First-principles data

Task: estimate the PET-OMat-S (machine-learned potential) result for Ti4Fe5Ga [P4/mmm].
Answer: B0 176 GPa

Task: estimate the DFT (PBEsol) result for TaRhAl5 [P4/mmm].
Answer: B0 136 GPa

Q: What does EAM (force field) give for orthorhombic Ni6Cu5Al [Immm, No. 71]?
A: The B0 is 124 GPa.

Task: estimate the PET-OMat-S+D3(BJ) (machine-learned potential) result for trigonal ordered Cd0.25Hg0.75S0.625Se0.375 [P3m1, No. 156].
Answer: B0 53 GPa